[rev-vdW-DF2] silicon carbide (P6₃/mmc, #194): softest optical mode frequency at q = 0 (negative if unstable) = 35.18 cm⁻¹
[DFT (PBEsol)] ordered Sn₀.₁₂₅Si₀.₃₇₅Ge₀.₅ (P4̄3m, #215), biaxially strained by +2% in the (001) plane: softest optical mode frequency at q = 0 (negative if unstable) = 71.37 cm⁻¹
[DFT-LDA] TiCo6Ge6 (P6/mmm): density of electronic states g(E) within roughly 0.4 eV on either side of the Fermi level = 0.811 states/eV per atom
[DFT (PBEsol)] CaSrSn2O6 (P4/mmm), at 6 GPa: calculated bandgap energy = 2.00 eV
[DFT (PBEsol)] Pt₂NiAg₂Cu₇ (Pmmm, #47): a-axis length = 3.614 Å, length of lattice vector b = 3.794 Å, lattice parameter c = 11.20 Å, density ρ = 11.99 g/cm3, mean nearest-neighbour distance = 2.560 Å, minimum distance from Ag to its nearest neighbors = 2.578 Å
[r2SCAN meta-GGA] LiVNBr (P6̄m2, #187): total magnetic moment per atom = 0.25 μB per atom
[PBE+U] MnAl₂F₉ (Cmcm, #63): a-axis length = 7.118 Å, length of lattice vector b = 12.64 Å, lattice parameter c = 7.272 Å
[GFN1-xTB (tight binding)] ordered Hf₀.₂₅Ti₀.₇₅O₂ (Cmmm, #65), +0.75% axial strain in the [010] direction: E_strain = 0.408 meV atom⁻¹, applied uniaxial stress (σ > 0 for tension) = 1.788 GPa
[DFT-LDA] Cd2ZnS3 (Imm2): Voigt–Reuss–Hill shear modulus = 23.13 GPa, Young's modulus (Voigt–Reuss–Hill average) = 62.56 GPa, Poisson's ratio from the Hill-averaged bulk and shear moduli = 0.352, polycrystalline longitudinal sound velocity = 4.605 km s⁻¹, polycrystalline shear wave velocity = 2.198 km s⁻¹
[LAK] CrTiRu₂O₈ (P2/m, #10), fixed WTiRu₂O₈ cell (remark: doubtful): density of electronic states g(E) within roughly 0.4 eV on either side of the Fermi level = 0.680 states/eV per atom
[DFT (PBE)] Pt2Ni2GeSi (P-6m2): density ρ = 12.63 g/cm3, mean nearest-neighbour distance = 2.470 Å, a-axis length = 4.063 Å, lattice parameter c = 5.595 Å, Pt-site bond length averaged over the 14 nearest neighbours = 2.741 Å
[DFT (PBEsol)] NbMoRuCo (Pmmm, #47): a-axis length = 3.691 Å, length of lattice vector b = 3.850 Å, lattice parameter c = 3.929 Å, density ρ = 10.38 g/cm3, mean nearest-neighbour distance = 2.667 Å
[DFT (PBEsol)] antifluorite rubidium sulfide, biaxially strained by -3% in the (001) plane: E_strain = 8.666 meV atom⁻¹, direction-averaged in-plane stress σip (positive for tension) = -1.245 GPa
[SevenNet-l3i5 (machine-learned potential)] Ru₃Rh₂NiAl₆ (Immm, #71), [001], [100] shear strain component = +3%: E_strain = 2.350 meV atom⁻¹, shear stress τ = 1.879 GPa
[MACE-MPA-0 (machine-learned potential)] ordered Ga₀.₅Al₀.₅N (F4̄3m, #216): total-energy difference E − E(ordered R3m) = 0.059 meV atom⁻¹
[rev-vdW-DF2] Nb₂SSe₂Te (P3m1, #156), P3m1 configuration, 31% heteroatomic pairs: density of electronic states g(E) within roughly 0.4 eV on either side of the Fermi level = 0.797 states/eV per atom, configurational energy relative to the ordered P3m1 structure containing 8% unlike pairs = 0.988 meV atom⁻¹